First-principles data

As on Al's site in YAG (Y3Al5O12) [Ia-3d] (on the 16a site with 6 O neighbours at a mean 1.92 Å) was studied in DD-RSH-CAM, where its minimum As–O interatomic distance in charge state +2 equals 1.83 Å, its off-center distance of the As dopant, charge state +2 equals 0.00 Å, its minimum As–O interatomic distance in charge state 0 equals 2.08 Å and its off-center distance of the As dopant, charge state 0 equals 0.01 Å. Within DFT-r2SCAN, an arsenic interstitial in rhombohedral ZnInGaO4 [No. 160] is found to have a minimum As–O interatomic distance in charge state +3 of 1.82 Å and a minimum As–O interatomic distance in charge state +1 of 1.88 Å. An arsenic interstitial in rhombohedral BaTiO3 was studied in DFT-HSE06, where its minimum As–O interatomic distance in charge state +5 equals 1.72 Å, its minimum As–O interatomic distance in charge state +3 equals 1.74 Å, its minimum As–O interatomic distance in charge state +1 equals 1.84 Å and its minimum As–O interatomic distance in charge state -1 equals 1.76 Å. Within DFT-r2SCAN, an arsenic-for-oxygen substitution in tausonite (SrTiO3) is found to have a minimum As–O interatomic distance in charge state +5 of 1.87 Å, an off-center distance of the As dopant, charge state +5 of 0.73 Å, a minimum As–O interatomic distance in charge state +3 of 1.83 Å, an off-center distance of the As dopant, charge state +3 of 0.75 Å, a minimum As–O interatomic distance in charge state +1 of 1.92 Å and an off-center distance of the As dopant, charge state +1 of 0.17 Å.